Computed values

We ran r2SCAN meta-GGA on a (110)-oriented film of Nb₈Pt (~14 Å thick, outermost Nb replaced by Ti) and found that its DOS near EF (about ±0.2 eV) is 1.411 states/eV per atom.

We ran WC on TiPdGe (P6̄m2) and found that its DOS near EF (about ±0.4 eV) is 0.632 states/eV per atom.

We ran DFT (PBEsol) on a neutral Si vacancy (site 8 of 8) in Si2CGe (Cm) (48-atom cell, from the pure elements) and found that its defect formation energy is -0.7 eV.

When the (101) surface of Mg2Pt (I4/mcm) (14.7 Å film) is calculated with HSE06 hybrid DFT (remark: doubtful: it includes the strain energy of another functional's geometry), the surface energy per unit area is 1.2 J/m².

We ran r2SCAN+rVV10 on a neutral V_Ta center (next to 4 Fe, 4 Nb and 6 Ta) in Ta₃Nb₂Fe (Cmmm) (simulation box of 24 atoms) and found that its DOS near EF (about ±0.4 eV) is 1.101 states/eV per atom, its spin polarisation of the electronic states near the Fermi level is -0.27 %, its total magnetic moment per cell is 4.07 Bohr magnetons and its max. atomic spin moment ms is 2.320 Bohr magnetons.

When Cs₂HgF₆(110) surface (Fm3̄m) (slab thickness = 9.6 Å) is calculated with HSE06 hybrid DFT (remark: doubtful: it includes the strain energy of another functional's geometry), the surface energy per unit area is 0.1 J/m².

When NiCo3 (Pm-3m) is calculated with EAM (force field), the atomic volume is 11 Å³/atom.

We ran DFT-LDA on Ta₂AlO₆(100) surface (P4₂/mnm) (slab thickness = 7.0 Å) and found that its E_vac − EF is 4.6 eV.

When a Br_Se center (site 2 of 2) in La₈GeSe₄S₃ (R3̄m) (doped with 12.5% bromine) is calculated with r2SCAN meta-GGA, the unit cell dimension a is 8.529 angstrom, the c-axis length is 21.20 angstrom, the average bond length at the dopant site (6 nearest neighbors) is 3.206 angstrom and the ΔV/V (per-atom volumes) is 0.281 %.

When Hf₃In₄(100) surface (P4/mbm) (slab thickness = 15.2 Å) is calculated with DFT (PBEsol), the surface energy per unit area is 1.5 J/m².

When a neutral Hf_Ti center in Hf₃Ti₃Ge₂Si (P31m) (simulation box of 27 atoms) is calculated with r2SCAN meta-GGA, the DOS near EF (about ±0.4 eV) is 0.550 states/eV per atom.

When Ti2HgCl4 (C2/m) is calculated with vdW-DF-cx, the bulk elastic modulus is 30 GPa.

We ran DFT (PBEsol) on V5Ni (Cmmm) and found that its θD from elastic constants is 433.8 K.

When a neutral V_Au center in Pd₃Au₄Bi (I4/mmm) (32-atom cell, chemical potentials of the pure elements) is calculated with DFT (PBEsol), the defect formation energy is 0.9 eV.

When KNaLaNbO₅(100) surface (P4/nmm) (slab thickness = 8.6 Å) is calculated with r2SCAN+rVV10, the conduction band minimum below the vacuum level is 1.3 eV.

We ran DFT (PBEsol) on La₂AgAuGa₄ (Amm2) and found that its atomic volume is 20 Å³/atom.

We ran HSE06 hybrid DFT on Sc₄GaN₅(010) surface (Immm) (slab thickness = 4.5 Å) (remark: doubtful: it includes the strain energy of another functional's geometry) and found that its surface energy per unit area is 1.1 J/m².

We ran r2SCAN meta-GGA on clinopyroxene CaZnGe₂O₆(001) surface (C2/c) (slab thickness = 10.5 Å) and found that its conduction band minimum below the vacuum level is 3.3 eV.

When WTi2SnS8 (C2/m) is calculated with DFT (PBEsol), the DOS near EF (about ±0.4 eV) is 0.377 states/eV per atom.

We ran r2SCAN meta-GGA on a neutral Ni vacancy in CoNi2AgAl4 (P4/mmm) (32-atom cell) and found that its DOS near EF (about ±0.4 eV) is 0.320 states/eV per atom, its spin polarisation of the electronic states near the Fermi level is -10.40 %, its total magnetic moment per cell is 4.863 Bohr magnetons and its max. atomic spin moment ms is 1.150 Bohr magnetons.

When CaRhCoP₂ (I4̄m2) is calculated with PET-OMat-S (machine-learned potential), the enthalpy of formation is -0.9 eV/atom.

When a Pb_Ge center in CaB₂GeO₆ (R3̄) (sublattice concentration 1/4) is calculated with HSE06 hybrid DFT (remark: doubtful: it includes the strain energy of another functional's geometry), the ΔE_sub is 3.3 eV.

When Ba₂AgO₂F (R3̄m) is calculated with DFT (PBEsol), the G_VRH is 12.86 GPa, the E_Hill is 35.55 GPa, the elastic tensor component C11 is 78.32 GPa, the elastic tensor component C12 is 51.33 GPa, the elastic tensor component C13 is 38.75 GPa and the elastic tensor component C33 is 54.87 GPa.

We ran rVV10 on a neutral V_Te center (site 3 of 4) in NbMo₂Se₂Te₄ (P3m1) (36-atom cell, chemical potentials of the pure elements) and found that its defect formation energy is 2.4 eV.